Computed values

orthorhombic CrB (010) deposited on monoclinic Al2O3 (100); r²SCAN+rVV10 with HSE06 band edges (remark: this method failed a lab check: a barrier's change between two metals on one substrate); n-type Schottky barrier: 1.98 eV; p-type Schottky barrier: 4.66 eV
AlxGa1−xAs (x = 0.125)/Ge, (110) orientation, at the in-plane lattice constant of GaAs; HSE06 with spin–orbit coupling; valence band offset of Al0.125Ga0.875As with respect to Ge: -0.674 eV; computed energy gap of Al0.125Ga0.875As: 1.441 eV; computed energy gap of Ge: 0.711 eV
hexagonal Hf (0001) deposited on hexagonal MoTe2 (0001); r²SCAN+rVV10 with HSE06 band edges (remark: this method failed a lab check: a barrier's change between two metals on one substrate); n-type Schottky barrier: 0.50 eV; p-type Schottky barrier: 0.71 eV
pyrite-type PdSb2 (100) deposited on tetragonal K2UO4 (001); r²SCAN+rVV10 with HSE06 band edges (remark: this method failed a lab check: a barrier's change between two metals on one substrate); n-type Schottky barrier: 2.39 eV; p-type Schottky barrier: 0.89 eV
La0.5Y0.5Sc0.75In0.25O3/La0.5Y0.5Al0.5Sc0.5O3, (001) orientation, at the in-plane lattice constant of SrTiO3; a dielectric-dependent hybrid with spin–orbit coupling (remark: this method failed a lab check: barrier for electrons); conduction band offset of La0.5Y0.5Al0.5Sc0.5O3 with respect to La0.5Y0.5Sc0.75In0.25O3: -0.136 eV
Ga in place of Ge or Si at the interface of Si0.5Ge0.5 on Si(111), 1.95×10¹⁴ per cm²; r2SCAN (remark: the alloy is an ordered stand-in); dopant energy on the Si lattice site in the second Si0.5Ge0.5 atomic layer from the interface, relative to the primary interface site: 0.00 eV; dopant energy on the Ge sublattice deep inside Si0.5Ge0.5, relative to the primary interface site: -0.02 eV; dopant energy on the Si sublattice deep inside Si0.5Ge0.5, relative to the primary interface site: -0.05 eV
YSn3 on BAs(001); r²SCAN with HSE06 band edges (remark: this method failed its lab check); n-type Schottky barrier: 0.88 eV; p-type Schottky barrier: 0.88 eV
interface between Pd (001) and BaWO4 (101); r²SCAN+rVV10; interfacial distance: 2.23 Å